First-principles data

compound & space group & system & method & mean Zn–neighbor distance (4 nearest neighbors) [angstrom] & mean Cd–neighbor distance (4 nearest neighbors) [angstrom] \\
\hline
ordered CaZn0.5Cd0.5P & Cm & (1+1) SL & hybrid DFT (HSE06) & 2.609 & 2.687 \\